First-principles data

Within r²SCAN+U, CaLaPuO6 (space group P-31c) is found to have a computed Eg^dir of 2.19 eV and a computed Eg^SOC of 1.77 eV. Within r²SCAN+rVV10, C18H15ClN4O2 (space group P-1) is found to have a number of 2p electrons per carbon atom in filled states of 2.7, a normalized first moment of the occupied C 2p projected density of states about the VBM of -5.42 eV, a number of 1s electrons per hydrogen atom in filled states of 0.6, a normalized first moment of the occupied H 1s projected density of states about the VBM of -6.54 eV, a number of 2p electrons per oxygen atom in filled states of 4.8 and a normalized first moment of the occupied O 2p projected density of states about the VBM of -4.77 eV. Within r2SCAN, La2HfCo (space group Pnma) is found to have a ρλ figure of merit along the worst transport axis of 31.1 ×10⁻¹⁶ Ω m². NiRu4Ir5 (space group P4/mmm) was studied in r2SCAN, where its density of states at the Fermi level with spin-orbit coupling equals 0.98 per eV per atom and its SOC-corrected cohesive energy equals 6.12 eV atom⁻¹. RbLa2CoO5 (space group P4/mbm) was studied in HSE06, where its computed band gap equals 3.16 eV. Within r2SCAN, La2ZnAl7 (space group P-4m2) is found to have a number of 3p electrons per aluminum atom in filled states of 2.2 and an EF-referenced center of mass of the occupied Al 3p partial DOS of -3.40 eV. PbB2O3F2 (space group P31m) was studied in r2SCAN, where its DOS effective mass md* of the conduction band equals 2.2 mₑ, its effective density of states in the conduction band at 300 K equals 8.1e+19 cm^-3, its energy separation to the next conduction band equals 1.19 eV, its effective mass of a hole (m*h) equals 2.5 mₑ, its density of states effective mass of holes equals 5.6 mₑ and its Nv at 300 K equals 3.3e+20 cm^-3. Within r2SCAN, BaPt2Ga (space group R-3m) is found to have an orbital-resolved DOS at EF for Ba 5d (eV⁻¹ per Ba atom) of 0.38, an orbital-resolved DOS at EF for Pt 5d (eV⁻¹ per Pt atom) of 0.25, an orbital-resolved DOS at EF for Ga 4s (eV⁻¹ per Ga atom) of 0.073 and an orbital-resolved DOS at EF for Ga 4p (eV⁻¹ per Ga atom) of 0.43. Within r2SCAN, Zr4TaFe5 (space group P4/mmm) is found to have a formation enthalpy of -0.03 eV atom⁻¹. Hf4InC2Bi (space group P-6m2) was studied in r2SCAN, where its density of electronic states at εF equals 0.24 per eV per atom. La3Ni6Zn2 (space group Im-3m) was studied in r2SCAN, where its color coordinate L* equals 82, its CIELAB a* equals 1, its b* coordinate in CIELAB colour space equals 4 and its CIELAB chroma C* equals 4. Y5O4(SeO3)2Cl3 (space group C2/m) was studied in HSE06, where its computed band gap equals 5.43 eV.